Crystal; Space group; Case; Method; Remark; Result
4H-SiC; P63mc; Be on C's site, on the quasi-cubic site of C, net spin 2 μB at charge +2 and 3 μB at charge +1, in a metastable form at charge +2; DD-r2SCAN; "it has rearranged away from the named sites; one charge is never the lowest (negative U)"; "transition level above valence band (+2/+1) 0.92 eV; transition level below conduction band (+2/+1) 2.58 eV"
a vacancy of S in free-standing monolayer WS2 (2H) under 2% biaxial tension; -; -; rev-vdW-DF2; such values missed their lab check; "transition level above valence band (0/-1) 1.57 eV; transition level below conduction band (0/-1) -0.12 eV; transition level relative to the vacuum level (0/-1) -4.30 eV"
P on Mo's site in free-standing monolayer 2H-MoTe2; -; -; r2SCAN+rVV10 with spin–orbit coupling; such values missed their lab check; "transition level above valence band (+1/0) -0.05 eV; transition level below conduction band (+1/0) 1.09 eV; transition level relative to the vacuum level (+1/0) -4.99 eV; transition level above valence band (0/-1) 0.61 eV; transition level below conduction band (0/-1) 0.43 eV; transition level relative to the vacuum level (0/-1) -4.34 eV"
baddeleyite-type HfO₂; -; substitutional lanthanum on the hafnium site (LaHf), most stable geometry for each charge state; DD-r2SCAN; not checked against measurements; "transition level above valence band (0/-1) 1.20 eV; pressure coefficient of the transition level's height above the valence band (0/-1) 8 meV/GPa; pressure coefficient of the transition level's depth below the conduction band (0/-1) 0 meV/GPa"